Computed values

Ga2SiO5 (Pnma) was studied in GFN1-xTB (tight binding), where its volume per atom equals 12.2 Å³ per atom.
Co2PtNi3 (No. 156) was studied in PBEsol, where its average DOS within approximately ±0.2 eV of the Fermi level equals 1.240 states/eV per atom, its spin polarization near the Fermi level equals -73.05 %, its maximum spin magnetic moment on a single atom equals 1.773 μB and its orbital contribution to the magnetic moment of the most magnetic element equals 0.084 μB.
Within PBEsol, SrAgBi (P-6m2) is found to have a formation energy from the elements of -0.56 eV per atom.
Within PBEsol, Y2Mn3NiSi4 (No. 115) (remark: doubtful) is found to have a spin polarization near the Fermi level of -7.55 %.
Within PBEsol, MgZr8 (P6/mmm) (remark: without LO-TO splitting) is found to have a highest optical phonon frequency at Γ of 232 cm^-1.
LuCoF5 (No. 15) was studied in PET-OMat-S (machine-learned potential), where its volume per atom equals 14.4 Å³ per atom.
Within LDA, Cu3Au-type Ni3In (antiferromagnetic order between adjacent (111) planes) (remark: doubtful: it includes the strain energy of another functional's geometry) is found to have a total energy minus that of the run with ferromagnetic starting moments of 1.24 meV per Ni atom.
Hf2NbSnS8 (No. 10) (uniaxially strained by +2% along [001]) was studied in HISS+SOC, where its average DOS within approximately ±0.4 eV of the Fermi level equals 0.173 states/eV per atom.